DFT results

Formula  Space group  Theory  Remark  net magnetic moment μ [Bohr magnetons per atom]
Ca4Ge2LiSi  I4/mcm  DFT (r2SCAN)  -  0.0
Li2S3Si  Pna21  DFT (r2SCAN)  -  0.0
BaBiSb  P21/m  DFT (r2SCAN)  -  0.0
F12Mn2V3  C2  r2SCAN+U  the magnetic order is undecided  0.0
Re2CoOs4Ir  Amm2  DFT (r2SCAN)  -  0.0
H3MnNi4  Cm  DFT (r2SCAN)  -  0.0
Cl10MnNi4  C2/m  r2SCAN+U  the magnetic order is undecided  0.0
AlMgY  Imma  DFT (r2SCAN)  -  0.0
Na3NbSe4  Pmn21  DFT (PBE)  -  0.0
CoH5Ti  Imm2  DFT (r2SCAN)  -  0.0
C6Cl8Mg3Na2  P-3m1  r2SCAN+rVV10  -  0.0
CsInSe2  I4/mcm  r2SCAN+rVV10  -  0.0
AsO5Ta  Cmc21  DFT (r2SCAN)  -  0.0
Co2CrO8V  Cm  r2SCAN+U  -  0.0
AlBeC2Sc  P3m1  DFT (r2SCAN)  -  0.0
nickel monoboride (NiB)  I41/amd  DFT (PBE)  -  0.0
AlCoNi  P-3m1  DFT (r2SCAN)  -  0.0
InPt2Th2  P4/mbm  DFT (r2SCAN)  -  0.0
Cr3Li4Ni2O9  C2  r2SCAN+U  -  0.7
aluminium phosphate (AlPO4)  C2/m  r2SCAN+rVV10  -  0.0
Zn3Al2Te6  Cm  HSEsol  -  0.0
xenotime-type dysprosium arsenate  -  DFT (r2SCAN)  4f moments left out  0.0
Nb2Os5W  Cmmm  DFT (r2SCAN)  -  0.0
Co5O6  C2/m  r2SCAN+U+rVV10  the magnetic order is undecided  0.6